Computed values

crystal & space group & case & functional & remark & calculated energy band gap [eV] \\
\hline
TaMo$_{5}$(11$\bar{2}$0) surface & #164 & slab thickness = 8.9 Å & hybrid DFT (HSE06) & - & 0.00 \\
NaTl2CrCl6 & P-3m1 & (11-20) surface, 10.3 Å film & DFT (PBEsol) & - & 1.64 \\
Cd$_{3}$S$_{2}$Se & #15 & - & hybrid DFT (HSE06) & - & 0.74 \\
AgSn(1 1 0) surface & #87 & slab thickness = 22.5 Å & DFT (LDA) & - & 0.00 \\
FeIr2 & C2/m & (100) surface, 18.6 Å film & hybrid DFT (HSE06) & not the ground state & 0.00 \\
Ti2Ni2GaBi & I-42d & - & PBEsol+DMFT & - & 0.35 \\
Cd$_{3}$Zn$_{2}$SeTe$_{4}$ & #8 & - & evGW@r2SCAN & - & 1.62 \\
TaNi$_{2}$Ge$_{3}$ & #123 & - & optB88-vdW & - & 0.00 \\
MgZrPtAg & #216 & - & hybrid DFT (HSE06) & - & 0.00 \\
Mn3NiSe6 & R-3 & - & hybrid DFT (HSE06) & doubtful & 0.00 \\
Y$_{4}$ZnAl(1 0 1) surface & #123 & slab thickness = 10.1 Å & DFT (PBEsol) & - & 0.00 \\
Ga$_{2}$SnTe(1 1 0) surface & #122 & slab thickness = 6.5 Å & hybrid DFT (HSE06) & - & 0.34 \\